With PET-OMat-S (machine-learned potential), we obtain for the Mo-Co-Pt-Ni compound Mo3CoPt2Ni2 (#47) (remark: without LO-TO splitting) a maximum zone-center phonon frequency (no LO-TO splitting) of 228 cm^-1.
With HSE06+D3, we obtain for CO2 (R-3c) (at 2 GPa) a computed Eg^dir of 8.667 eV.
Calculations on MoO3-II (sheared by +1.5% between the [100] and [010] axes) with LDA (remark: doubtful) yield a hole effective mass (harmonic mean over directions) of 1.706 mₑ.
Calculations on the Sr-Zn-Ga compound SrZn3Ga (#107) (ε_biax = +0.75% in the (110) plane) with r2SCAN yield an average DOS within approximately ±0.2 eV of the Fermi level of 0.423 states/eV per atom, an energy relative to the unstrained structure of 0.533 meV per atom and a mean in-plane stress σ∥ (positive = tensile) of 0.731 GPa.
Calculations on the molybdenum cobalt germanide MoCoGe (#186) (at p = 6 GPa) with PET-OMat-S (machine-learned potential) yield an atomic volume of 13 Å³/atom.
Calculations on Ga6As3P2Sb (#8) (under uniaxial strain of +3% in the [001] direction) with PBEsol (remark: doubtful) yield a refractive index at 589 nm of 4.332 and an extinction coefficient k at 589 nm of 1.579.
With r2SCAN, we obtain for Ga6PAs5 (#146) an electron band mass of 0.10 mₑ.
With PBEsol, we obtain for the vanadium molybdenum silicide V3Mo3Si2 (#155) an atomic volume of 13 Å³/atom.
With BEEF-vdW, we obtain for ordered Hf2.5Ti1.5W3 (#6) an average DOS within approximately ±0.4 eV of the Fermi level of 1.276 states/eV per atom.
With HSE06@PBE, we obtain for scheelite-type NaO4I (#88) (ε_biax = +1% in the (001) plane) a computed Eg^dir of 3.989 eV.
Calculations on the rubidium iron fluoride RbFeF6 (#166) (moments aligned in the same direction) with PBEsol yield a maximum spin magnetic moment on a single atom of 2.300 μ_B.
Calculations on Al2In3P2N2As (#6) (under uniaxial strain of +2% in the [001] direction) with r2SCAN yield a d_max from Al to its first coordination shell of 2.486 Å and an average strain perpendicular to the loading direction of -0.494 %.